DFT results

Calculations on ordered Hf0.5Zr0.5C (Cm) with DFT-LDA (remark: doubtful: it includes the strain energy of another functional's geometry) yield a formation energy per atom of -0.96 eV atom⁻¹.

With PBE+D3(BJ), we obtain for ordered Hg0.5Zn0.5Se (P3m1) (remark: doubtful: it includes the strain energy of another functional's geometry) a formation energy per atom of -0.37 eV atom⁻¹.

With WC, we obtain for NaAgClBr (R3m) a formation energy per atom of -1.06 eV atom⁻¹.

Calculations on TiFePt3Ni3 (P-4m2) with MACE-MPA-0 (machine-learned potential) yield a formation energy per atom of -0.46 eV atom⁻¹.

With GGA-PBE, we obtain for ordered Ba0.5Ca0.5ZrO3 (P4/mmm) (remark: doubtful) a formation energy per atom of -3.20 eV atom⁻¹.

Calculations on ordered Ta0.5Nb0.5Co3 (P4/mmm) with MACE-MPA-0 (machine-learned potential) yield a formation energy per atom of -0.20 eV atom⁻¹.

With MACE-MPA-0 (machine-learned potential), we obtain for LaLuAl2O6 (P-3m1) a formation energy per atom of -3.33 eV atom⁻¹.

Calculations on ordered AlP0.8As0.2 (I-4) with GGA-PBE (remark: doubtful: it includes the strain energy of another functional's geometry) yield a formation energy per atom of -0.60 eV atom⁻¹.